Simulation summary

Compound	System	Theory	Remark	Density of states within about 0.2 eV of the Fermi energy [states/eV per atom]
hcp Al(0001)	4.7 Å film	WC	doubtful	0.604